Task: estimate the result of a mean-field microkinetic model on rev-vdW-DF2 (worse than guessing on published processes) for thermal ALD of ScSi with a ScI3 half-cycle followed by a SiH2I2 half-cycle on Sc/Si-terminated ScSi(010), axis setting c < a < b (doses: 10 Pa for 2 s then 100 Pa for 10 s, with 5 s purges) (remark: this model missed its lab check; the model has no silicide that is richer in Si; no growth of ScSi; that may be false, as this functional puts deposition too far uphill; growth may be false, as a reactant would probably just condense).
Answer: net Sc growth per cycle (200 °C) 0.00 atoms/nm² and net Sc growth per cycle (300 °C) 0.00 atoms/nm²

Task: estimate the rev-vdW-DF2 result for the reaction Al(CH3)2Cl* → Al(CH3)2* + Cl* on Al-terminated RuAl(100) precovered with 1.9 chd per nm² (1.61 nm² cell, chd: 1,3-cyclohexadiene).
Answer: Al-Cl distance in the transition state (breaking bond) 3.53 Å, magnitude of the transition state's imaginary frequency (rigid slab) 19 cm-1, net Bader charge on the adsorbate in the transition state -0.41 e and zero-point correction to the forward barrier -0.02 eV

Q: What does HSE give for Sr on Zr's site next to a vacancy of O in monoclinic ZrO2 (P21/c) (in its lowest form at each charge) (remark: the supercell may bias an open shell's anisotropy; not checked against measurements)?
A: The transition level above the valence band top at a hydrostatic volume change of -1.5% (0/-1) is 4.328 eV, the transition level above the valence band top at a hydrostatic volume change of +1.5% (0/-1) is 4.339 eV, the transition level above the valence band top at -2% biaxial strain in the (001) plane (0/-1) is 4.464 eV, the transition level above the valence band top at +2% biaxial strain in the (001) plane (0/-1) is 4.276 eV, the transition level above the valence band top at -1% strain under uniaxial stress along [100] (0/-1) is 4.359 eV and the transition level above the valence band top at +1% strain under uniaxial stress along [100] (0/-1) is 4.298 eV.

Task: estimate the r²SCAN on r²SCAN+rVV10 geometries result for a surface Cu atom (bonded to 9 Cu, and to C of the adsorbate; level with the adsorbate-free surface's top heavy atom) beside intact adsorbed dicobalt hexacarbonyl tert-butylacetylene on adsorbate-free Cu(111) (coverage 0.67 × 10¹⁴ cm⁻²) (remark: partly dissociated, with a bond stretched by over 18%).
Answer: Bader charge of Cu (ground state) 0.11 e and Bader charge of Cu (with the core hole, counting its charge) 0.61 e